low-density amorphous InGaZnO4 (5.53 g/cm³), Zn atom (bonded to 4 O at 1.88 to 2.06 Å), defect-free, quenched sample 4 by r2SCAN with semicore states (remark: such values missed their lab check; a learned potential made the glass) => ⁶⁷Zn quadrupolar coupling constant C_Q -27.1 MHz